DFT results

When GaN (hexagonal, P63mc) with 6.25% O occupancy on the N site (2.7×10²¹ cm⁻³) (periodic charge-neutral doping, pristine r2SCAN lattice constants, SOC not included) is calculated with LAK on r2SCAN geometries (remark: the same calculation in HSE06 missed its lab check; the Fermi level is uncertain), the E<sub>F</sub> − E<sub>V</sub> is 4.154 eV and the increase in the optical gap ΔE<sub>g</sub>,opt is 1.770 eV. When Si-doped β-Ga<sub>2</sub>O<sub>3</sub> (C2/m, 8.33% of Ga sites substituted, 3.2×10²¹ cm⁻³) (ordered array of neutral impurities, 4 nearest-neighbor O, pure host's r2SCAN lattice, spin-orbit coupling neglected) is calculated with HSE06 on r2SCAN geometries (remark: this method missed its lab check), the E<sub>F</sub> − E<sub>V</sub> is 5.847 eV, the increase in the optical gap ΔE<sub>g</sub>,opt is 1.722 eV, the electron effective mass from the plasma frequency is 0.550 m₀ and the unscreened plasma energy ħω_p is 2.82 eV. We ran r2SCAN on Si-substituted InGaZnO<sub>4</sub> (R3m, 11.1% of the Zn sublattice, 1.4×10²¹ cm⁻³) (ordered uncharged dopants in a crystal with separate gallium and zinc layers, r2SCAN-optimized lattice of the undoped material, spin-orbit effects ignored) (remark: the same calculation in HSE06 missed its lab check) and found that its E<sub>F</sub> − E<sub>V</sub> is 3.634 eV, its increase in the optical gap ΔE<sub>g</sub>,opt is 1.892 eV, its electron effective mass from the plasma frequency is 0.647 m₀ and its unscreened plasma energy ħω_p is 2.41 eV. We ran r2SCAN on the 4H polytype of SiC (P6₃mc) in which arsenic occupies 1.56% of the silicon sites (7.6×10²⁰ dopants per cm³) (charge-neutral periodic doping, quasicubic site bonded to 4 carbon atoms, cell fixed to the undoped r2SCAN lattice, dopant site symmetry 3m, no spin-orbit interaction) (remark: the same calculation in HSE06 missed its lab check; another form is close in energy, and other methods may prefer it) and found that its E<sub>F</sub> − E<sub>V</sub> is 2.848 eV, its electron effective mass from the plasma frequency is 0.456 m₀ and its unscreened plasma energy ħω_p is 1.51 eV. When GaN (hexagonal, P63mc) with 6.25% Ge occupancy on the Ga site (2.7×10²¹ cm⁻³) (periodic charge-neutral doping, pristine r2SCAN lattice constants, SOC not included) is calculated with r2SCAN (remark: the same calculation in HSE06 missed its lab check; the Fermi level is uncertain), the E<sub>F</sub> − E<sub>V</sub> is 4.010 eV and the increase in the optical gap ΔE<sub>g</sub>,opt is 2.009 eV. When monoclinic β-Ga<sub>2</sub>O<sub>3</sub> (C2/m) with 2.5% of the Ga atoms replaced by Hf (9.5×10²⁰ cm⁻³) (ordered array of neutral impurities, 6 nearest-neighbor O, pure host's r2SCAN lattice, spin-orbit coupling neglected) is calculated with TASK on r2SCAN geometries (remark: the same calculation in HSE06 missed its lab check), the E<sub>F</sub> − E<sub>V</sub> is 5.057 eV, the increase in the optical gap ΔE<sub>g</sub>,opt is 1.009 eV, the electron effective mass from the plasma frequency is 0.445 m₀ and the unscreened plasma energy ħω_p is 1.72 eV. When the F-43m SiGe host with bismuth incorporated at 1.56% of the germanium lattice positions (3.7×10²⁰ cm⁻³) (ordered alloy supercell, periodic charge-neutral doping, pristine r2SCAN lattice constants, SOC not included) is calculated with HSE06 on r2SCAN geometries (remark: this method missed its lab check), the E<sub>F</sub> − E<sub>V</sub> is 1.184 eV, the electron effective mass from the plasma frequency is 0.317 m₀ and the unscreened plasma energy ħω_p is 1.26 eV. We ran LAK on r2SCAN geometries on Ce-substituted InGaZnO<sub>4</sub> (R3m, 11.1% of the Ga sublattice, 1.4×10²¹ cm⁻³) (ordered uncharged dopants in a crystal with separate gallium and zinc layers, r2SCAN-optimized lattice of the undoped material, spin-orbit effects ignored) (remark: the same calculation in HSE06 missed its lab check; dopant states pin the Fermi level, so the carrier count is an estimate) and found that its E<sub>F</sub> − E<sub>V</sub> is 2.639 eV and its increase in the optical gap ΔE<sub>g</sub>,opt is 0.662 eV. When hexagonal GaN (P63mc) in which Sn substitutes for 2.08% of the Ga (dopant concentration 9.2×10²⁰ cm⁻³) (periodic charge-neutral doping, pristine r2SCAN lattice constants, SOC not included) is calculated with TASK on r2SCAN geometries (remark: the same calculation in HSE06 missed its lab check), the E<sub>F</sub> − E<sub>V</sub> is 3.906 eV, the increase in the optical gap ΔE<sub>g</sub>,opt is 1.085 eV, the electron effective mass from the plasma frequency is 0.440 m₀ and the unscreened plasma energy ħω_p is 1.69 eV. We ran TASK on r2SCAN geometries on Si (Fd-3m) with Sb on 1.56% of the Si sites (7.7×10²⁰ cm⁻³) (periodic array of neutral dopants, at the undoped r2SCAN lattice, no spin-orbit coupling) (remark: the same calculation in HSE06 missed its lab check) and found that its E<sub>F</sub> − E<sub>V</sub> is 1.232 eV, its electron effective mass from the plasma frequency is 0.349 m₀ and its unscreened plasma energy ħω_p is 1.75 eV. We ran LAK on r2SCAN geometries on InAs (F-43m) with Te on 3.7% of the As sites (6.6×10²⁰ cm⁻³) (periodic array of neutral dopants, at the undoped r2SCAN+rVV10 lattice, no spin-orbit coupling) (remark: the same calculation in HSE06 missed its lab check; the sampled k-points may miss some valleys) and found that its E<sub>F</sub> − E<sub>V</sub> is 1.809 eV, its increase in the optical gap ΔE<sub>g</sub>,opt is 1.341 eV, its electron effective mass from the plasma frequency is 0.254 m₀ and its unscreened plasma energy ħω_p is 1.89 eV. When Zr-substituted InGaZnO<sub>4</sub> (R3m, 25% of the Ga sublattice, 3.1×10²¹ cm⁻³) (ordered uncharged dopants in a crystal with separate gallium and zinc layers, r2SCAN-optimized lattice of the undoped material, spin-orbit effects ignored) is calculated with r2SCAN (remark: the same calculation in HSE06 missed its lab check; the Fermi level is uncertain), the E<sub>F</sub> − E<sub>V</sub> is 3.851 eV and the increase in the optical gap ΔE<sub>g</sub>,opt is 2.107 eV. We ran TASK on r2SCAN geometries on Si3Ge (P-4m2) with Sb on 3.12% of the Ge sites (3.8×10²⁰ cm⁻³) (ordered alloy, periodic array of neutral dopants, at the undoped r2SCAN lattice, no spin-orbit coupling) (remark: the same calculation in HSE06 missed its lab check; the sampled k-points may miss some valleys) and found that its E<sub>F</sub> − E<sub>V</sub> is 1.047 eV, its electron effective mass from the plasma frequency is 0.426 m₀ and its unscreened plasma energy ħω_p is 1.10 eV. We ran HSE06 on r2SCAN geometries on ZnO (hexagonal, P63mc) with 6.25% Si occupancy on the Zn site (2.6×10²¹ cm⁻³) (periodic charge-neutral doping, pristine r2SCAN lattice constants, SOC not included) (remark: this method missed its lab check; the Fermi level is uncertain) and found that its E<sub>F</sub> − E<sub>V</sub> is 4.383 eV and its increase in the optical gap ΔE<sub>g</sub>,opt is 2.230 eV. When Ta-doped β-Ga<sub>2</sub>O<sub>3</sub> (C2/m, 4.17% of Ga sites substituted, 1.6×10²¹ cm⁻³) (ordered array of neutral impurities, 6 nearest-neighbor O, pure host's r2SCAN lattice, spin-orbit coupling neglected) is calculated with HSE06 on r2SCAN geometries (remark: this method missed its lab check), the E<sub>F</sub> − E<sub>V</sub> is 5.495 eV, the increase in the optical gap ΔE<sub>g</sub>,opt is 1.370 eV, the electron effective mass from the plasma frequency is 0.464 m₀ and the unscreened plasma energy ħω_p is 2.17 eV. We ran LAK on r2SCAN geometries on Te-substituted 3C-SiC (F-43m) at a doping level of 1.5×10²¹ atoms/cm³ (3.12% of Si lattice positions) (ordered neutral dopants, r2SCAN lattice parameters of the pristine host, site symmetry -43m, spin-orbit coupling neglected) (remark: the same calculation in HSE06 missed its lab check; another form is close in energy, and other methods may prefer it) and found that its E<sub>F</sub> − E<sub>V</sub> is 2.834 eV, its electron effective mass from the plasma frequency is 0.435 m₀ and its unscreened plasma energy ħω_p is 3.10 eV. We ran LAK on r2SCAN geometries on bulk SiGe (F-43m) in which P substitutes for 6.25% of the Ge (N_P = 1.5×10²¹ cm⁻³) (ordered alloy supercell, periodic charge-neutral doping, pristine r2SCAN lattice constants, SOC not included) (remark: the same calculation in HSE06 missed its lab check; the sampled k-points may miss some valleys) and found that its E<sub>F</sub> − E<sub>V</sub> is 1.446 eV, its electron effective mass from the plasma frequency is 0.416 m₀ and its unscreened plasma energy ħω_p is 2.20 eV. When 4H-SiC (P63mc) with As on 1.56% of the C sites (7.6×10²⁰ cm⁻³) (periodic array of neutral dopants, site beside 4 Si (hexagonal), at the undoped r2SCAN lattice, site symmetry 3m, no spin-orbit coupling) is calculated with LAK on r2SCAN geometries (remark: the same calculation in HSE06 missed its lab check; another form is close in energy, and other methods may prefer it; the Fermi level is uncertain), the E<sub>F</sub> − E<sub>V</sub> is 3.169 eV. When ZnO (P63mc) with Br on 2.78% of the O sites (1.2×10²¹ cm⁻³) (periodic array of neutral dopants, at the undoped r2SCAN lattice, no spin-orbit coupling) is calculated with HSE06 on r2SCAN geometries (remark: this method missed its lab check), the E<sub>F</sub> − E<sub>V</sub> is 3.613 eV, the increase in the optical gap ΔE<sub>g</sub>,opt is 1.244 eV, the electron effective mass from the plasma frequency is 0.436 m₀ and the unscreened plasma energy ħω_p is 1.93 eV. When bulk SnO<sub>2</sub> (P42/mnm) in which F substitutes for 3.12 mol% of the O (dopant density 1.7×10²¹ cm⁻³) (periodic charge-neutral doping, pristine r2SCAN lattice constants, SOC not included) is calculated with HSE06 on r2SCAN geometries (remark: this method missed its lab check), the E<sub>F</sub> − E<sub>V</sub> is 4.252 eV, the increase in the optical gap ΔE<sub>g</sub>,opt is 1.661 eV, the electron effective mass from the plasma frequency is 0.422 m₀ and the unscreened plasma energy ħω_p is 2.37 eV. We ran TASK on r2SCAN geometries on ZnO (hexagonal, P63mc) with 6.25% Nb occupancy on the Zn site (2.6×10²¹ cm⁻³) (periodic charge-neutral doping, pristine r2SCAN lattice constants, SOC not included) (remark: the same calculation in HSE06 missed its lab check; the Fermi level is uncertain) and found that its E<sub>F</sub> − E<sub>V</sub> is 3.593 eV and its increase in the optical gap ΔE<sub>g</sub>,opt is 1.744 eV. We ran r2SCAN on H-substituted InGaZnO<sub>4</sub> (R3m, 6.25% of the O sublattice, 3.1×10²¹ cm⁻³) (crystal with Ga and Zn in separate layers, periodic array of neutral dopants, site beside 1 Ga and 3 Zn, at the undoped r2SCAN lattice, no spin-orbit coupling) (remark: the same calculation in HSE06 missed its lab check; the Fermi level is uncertain) and found that its E<sub>F</sub> − E<sub>V</sub> is 3.822 eV and its increase in the optical gap ΔE<sub>g</sub>,opt is 2.078 eV. When N-substituted 3C-SiC (F-43m) at a doping level of 1.5×10²¹ atoms/cm³ (3.12% of C lattice positions) (periodic charge-neutral doping, pristine r2SCAN lattice constants, SOC not included) is calculated with HSE06 on r2SCAN geometries (remark: this method missed its lab check), the E<sub>F</sub> − E<sub>V</sub> is 2.842 eV, the electron effective mass from the plasma frequency is 0.358 m₀ and the unscreened plasma energy ħω_p is 2.41 eV. When ZnO (hexagonal, P63mc) with 2.78% Mo occupancy on the Zn site (1.2×10²¹ cm⁻³) (ordered neutral dopants, r2SCAN lattice parameters of the pristine host, site symmetry 3m, spin-orbit coupling neglected) is calculated with HSE06 on r2SCAN geometries (remark: this method missed its lab check; the Fermi level is uncertain), the E<sub>F</sub> − E<sub>V</sub> is 3.985 eV and the increase in the optical gap ΔE<sub>g</sub>,opt is 1.657 eV. When the 4H polytype of SiC (P6₃mc) with antimony substituted for 2.08% of its silicon atoms (1.0×10²¹ dopants per cm³) (ordered array of neutral impurities on hexagonal (h) sites, 4 nearest-neighbor C, pure host's r2SCAN lattice, local symmetry 3m, spin-orbit coupling neglected) is calculated with LAK on r2SCAN geometries (remark: the same calculation in HSE06 missed its lab check; another form is close in energy, and other methods may prefer it), the E<sub>F</sub> − E<sub>V</sub> is 3.290 eV, the electron effective mass from the plasma frequency is 0.443 m₀ and the unscreened plasma energy ħω_p is 1.77 eV. When Si:As (Fd-3m, [As] = 2.3×10²⁰ cm⁻³, 0.463% of Si sites) (periodic charge-neutral doping, pristine r2SCAN lattice constants, SOC not included) is calculated with TASK on r2SCAN geometries (remark: the same calculation in HSE06 missed its lab check), the E<sub>F</sub> − E<sub>V</sub> is 1.134 eV, the electron effective mass from the plasma frequency is 0.310 m₀ and the unscreened plasma energy ħω_p is 1.01 eV. When bulk SnO<sub>2</sub> (P42/mnm) in which W substitutes for 6.25 mol% of the Sn (dopant density 1.7×10²¹ cm⁻³) (periodic charge-neutral doping, pristine r2SCAN lattice constants, SOC not included) is calculated with HSE06 on r2SCAN geometries (remark: this method missed its lab check; dopant states pin the Fermi level, so the carrier count is an estimate), the E<sub>F</sub> − E<sub>V</sub> is 3.615 eV and the increase in the optical gap ΔE<sub>g</sub>,opt is 0.874 eV. When β-Ga2O3 (C2/m) with W on 1.67% of the Ga sites (6.3×10²⁰ cm⁻³) (periodic array of neutral dopants, site beside 6 O, at the undoped r2SCAN lattice, site symmetry m, no spin-orbit coupling) is calculated with LAK on r2SCAN geometries (remark: the same calculation in HSE06 missed its lab check; dopant states pin the Fermi level, so the carrier count is an estimate), the E<sub>F</sub> − E<sub>V</sub> is 3.534 eV and the increase in the optical gap ΔE<sub>g</sub>,opt is 0.290 eV. We ran HSE06 on r2SCAN geometries on Sb-substituted InGaZnO<sub>4</sub> (R3m, 11.1% of the Zn sublattice, 1.4×10²¹ cm⁻³) (ordered uncharged dopants in a crystal with separate gallium and zinc layers, r2SCAN-optimized lattice of the undoped material, spin-orbit effects ignored) (remark: this method missed its lab check) and found that its E<sub>F</sub> − E<sub>V</sub> is 4.443 eV, its increase in the optical gap ΔE<sub>g</sub>,opt is 1.460 eV, its electron effective mass from the plasma frequency is 0.488 m₀ and its unscreened plasma energy ħω_p is 1.96 eV. When Ge:Bi (Fd-3m, [Bi] = 3.4×10²⁰ cm⁻³, 0.781% of Ge sites) (neutral dopants arranged periodically, fixed undoped r2SCAN cell, without spin-orbit interaction, E<sub>c</sub> evaluated at L) is calculated with HSE06 on r2SCAN geometries (remark: this method missed its lab check; the sampled k-points may miss some valleys), the E<sub>F</sub> − E<sub>V</sub> is 0.984 eV, the increase in the optical gap ΔE<sub>g</sub>,opt is 0.314 eV, the electron effective mass from the plasma frequency is 0.149 m₀ and the unscreened plasma energy ħω_p is 1.78 eV. When bulk SnO<sub>2</sub> (P42/mnm) in which P substitutes for 6.25 mol% of the Sn (dopant density 1.7×10²¹ cm⁻³) (periodic charge-neutral doping, pristine r2SCAN lattice constants, SOC not included) is calculated with r2SCAN (remark: the same calculation in HSE06 missed its lab check; the Fermi level is uncertain), the E<sub>F</sub> − E<sub>V</sub> is 2.927 eV and the increase in the optical gap ΔE<sub>g</sub>,opt is 1.378 eV. When hexagonal ZnO (P63mc) in which Si substitutes for 1.39% of the Zn (dopant concentration 5.9×10²⁰ cm⁻³) (periodic charge-neutral doping, pristine r2SCAN lattice constants, SOC not included) is calculated with LAK on r2SCAN geometries (remark: the same calculation in HSE06 missed its lab check), the E<sub>F</sub> − E<sub>V</sub> is 2.598 eV, the increase in the optical gap ΔE<sub>g</sub>,opt is 1.273 eV, the electron effective mass from the plasma frequency is 0.471 m₀ and the unscreened plasma energy ħω_p is 1.86 eV.